Simulation summary

Calculations on Cs3Cd2I2Br5 [I4/mmm] with r2SCAN+rVV10 yield a magnetic moment of 0.00 Bohr magnetons per atom.
Calculations on Ag2HgAl2Se5 [C2] with r2SCAN yield a magnetic moment of 0.00 Bohr magnetons per atom.
With r2SCAN+rVV10, we obtain for scheelite-type NaTcO4 [I41/a] a magnetic moment of 0.00 Bohr magnetons per atom.
With PBEsol, we obtain for TaTc2Ga [Fm-3m] a magnetic moment of 0.00 Bohr magnetons per atom.
Calculations on KAuPo [Pmma] with r2SCAN+rVV10 yield a magnetic moment of 0.00 Bohr magnetons per atom.
With r2SCAN, we obtain for BeGaAlSe4 [I-4] a magnetic moment of 0.00 Bohr magnetons per atom.
With r2SCAN+rVV10, we obtain for chalcopyrite AgGaSe2 [I-42d] a magnetic moment of 0.00 Bohr magnetons per atom.
With r2SCAN+rVV10, we obtain for RaBiO2Br [C2/m] a magnetic moment of 0.00 Bohr magnetons per atom.